{"formula": "monoclinic ZrO2, space group P21/c, doped with potassium (6.25% of cation sites) and containing 4.69% compensating oxygen vacancies", "case": "stress-free, one quasi-random Zr30K2O61 cell", "xc": "r2SCAN+rVV10", "mass density ρ [g cm⁻³]": 5.564, "effective phonon frequency of the polar modes [1/cm]": 341}
{"formula": "solid Ti(C13H14)(OMe)(Me) (C13H14 has SMILES CC(C)(c1ccc[cH-]1)c1ccc[cH-]1)", "case": "molecular crystal, space group P21/c, 4 formula units per primitive cell, hypothetical packing copied from the Zr analogue", "xc": "rev-vdW-DF2", "D_calc [g cm⁻³]": 1.382, "unique-axis cell parameter [Å]": 14.187}
{"formula": "t-Hf0.5Zr0.5O2 (P42/nmc)", "case": "clamped to the polar phase's (101) plane at -1% biaxial strain, in its own lowest orientation, one quasi-random Hf16Zr16O64 cell", "xc": "r2SCAN+rVV10", "mass density ρ [g cm⁻³]": 8.411, "effective phonon frequency of the polar modes [1/cm]": 199}
{"formula": "monoclinic ZrO2 (P21/c), 12.5% Si on cation sites, with adjacent dopant planes stacked along the polar phase's c axis", "case": "stress-free, Zr28Si4O64 cell", "xc": "r2SCAN+rVV10", "remark": "the monoclinic phase is strongly distorted", "mass density ρ [g cm⁻³]": 5.591, "effective phonon frequency of the polar modes [1/cm]": 348}
{"formula": "Si:ZrO2, monoclinic P21/c, with Si on 3.12% of cation sites and uncompensated V_O on 3.12% of O sites", "case": "stress-free, one quasi-random Zr31SiO62 cell", "xc": "r2SCAN+rVV10", "mass density ρ [g cm⁻³]": 5.714, "effective phonon frequency of the polar modes [1/cm]": 351}
{"formula": "w-AlN:La with La at 8.33% of cation sites", "case": "(0001) film at +1% biaxial strain, one quasi-random Al44La4N48 cell", "xc": "r2SCAN+rVV10", "mass density ρ [g cm⁻³]": 3.711, "effective polar phonon wavenumber perpendicular to c [1/cm]": 577, "c-axis effective polar phonon wavenumber [1/cm]": 521}
{"formula": "copper", "sg": "Fm-3m", "case": "B atoms randomly occupying interstitial sites, 2.9 per 100 lattice sites", "xc": "PBEsol", "ρ_calc [g cm⁻³]": 9.11, "volume dilatation referred to a perfect lattice of as many sites (uncertain by no less than 0.5 percentage points) [%]": 2.9}
{"formula": "polar orthorhombic (Pca21) HfO2 with Sc on 3.12% of the cation sites and F on 1.56% of the anion sites", "case": "stress-free, one quasi-random Hf31ScO63F cell", "xc": "r2SCAN+rVV10", "mass density ρ [g cm⁻³]": 10.352, "effective phonon frequency of the polar modes [1/cm]": 312}
{"formula": "Ca/Ta co-doped tetragonal ZrO2 (P42/nmc) with 3.12% Ca and 6.25% Ta on the cation sites", "case": "stress-free, one quasi-random Zr29Ta2CaO64 cell", "xc": "r2SCAN+rVV10", "mass density ρ [g cm⁻³]": 6.290, "effective phonon frequency of the polar modes [1/cm]": 204}
{"formula": "Hf0.5Zr0.5O2 in the tetragonal P42/nmc structure with Al replacing 6.25% of the cations, charge-balanced by vacancies on 1.56% of the O sites", "case": "clamped to the polar phase's (001) plane at 0% biaxial strain, in its own lowest orientation, one quasi-random Hf15Zr15Al2O63 cell", "xc": "r2SCAN+rVV10", "remark": "the tetragonal cell is distorted, and is tetragonal only on average; the atoms moved further after the cell was relaxed, which leaves some stress", "mass density ρ [g cm⁻³]": 7.981, "effective phonon frequency of the polar modes [1/cm]": 212}
{"formula": "wurtzite ZnO with Na on 4.17% of the cation sites and Sc on 4.17% of the cation sites", "case": "stress-free, one quasi-random Zn44Na2Sc2O48 cell", "xc": "r2SCAN+rVV10", "mass density ρ [g cm⁻³]": 5.497, "effective polar phonon wavenumber perpendicular to c [1/cm]": 406, "c-axis effective polar phonon wavenumber [1/cm]": 372}
{"formula": "Al1 Mo3", "sg": "Pm-3n", "case": "randomly distributed Al vacancies, 3.1 per 100 lattice sites, or 12% of the Al sites", "xc": "PBEsol", "ρ_calc [g cm⁻³]": 8.86, "volume dilatation referred to a perfect lattice of as many sites (uncertain by no less than 0.5 percentage points) [%]": -1.3}
{"formula": "m-phase ZrO2 (P21/c) with a carbon content of 12.5% of all cations", "case": "stress-free, one quasi-random Zr28C4O64 cell", "xc": "r2SCAN+rVV10", "mass density ρ [g cm⁻³]": 5.317, "effective phonon frequency of the polar modes [1/cm]": 373}
{"formula": "Zn/Si co-substituted wurtzite AlN with cation-site fractions of 8.33% Zn and 8.33% Si", "case": "(0001) film at -2% biaxial strain, one quasi-random Al40Zn4Si4N48 cell", "xc": "r2SCAN+rVV10", "mass density ρ [g cm⁻³]": 3.647, "effective polar phonon wavenumber perpendicular to c [1/cm]": 690, "c-axis effective polar phonon wavenumber [1/cm]": 636}
{"formula": "w-AlN:Sc with Sc at 50% of cation sites", "case": "(0001) film at 0% biaxial strain, one quasi-random Al24Sc24N48 cell", "xc": "r2SCAN+rVV10", "mass density ρ [g cm⁻³]": 3.474, "effective polar phonon wavenumber perpendicular to c [1/cm]": 593, "c-axis effective polar phonon wavenumber [1/cm]": 400}
{"formula": "B-doped polar orthorhombic ZrO2 (Pca2₁) with B on 12.5% of cation sites and charge-compensating vacancies on 3.12% of O sites", "case": "stress-free, one quasi-random Zr28B4O62 cell", "xc": "r2SCAN+rVV10", "remark": "the polar phase is strongly distorted", "mass density ρ [g cm⁻³]": 5.518, "effective phonon frequency of the polar modes [1/cm]": 306}